Calculated properties

Compound	Symmetry	Functional	Formation energy referenced to the P2/c phases of ZrBr4 and HfBr4 [meV per atom]
ordered Hf0.5Zr0.5Br4	No. 3	rev-vdW-DF2	-0.088